Simulation summary

1. bare (0001) face of ruthenium, reaction Hf(NMe2)4 → C8H23HfN4* + H* (by C-H scission; Hf(NMe2)4 = tetrakis(dimethylamido)hafnium), in-plane cell area 1.01 nm²: RPBE//r2SCAN+rVV10 (remark: not checked against measurements) reaction energy (from the separated reactants to the adsorbed products) 0.05 eV
2. CH3CH2C(O)CHCHCCHCH* → CH3CH2C(O)CCHCCHCH* + H* on Mo(110): r2SCAN+rVV10//rev-vdW-DF2 (remark: not checked against measurements) reaction energy (each species adsorbed separately) -0.62 eV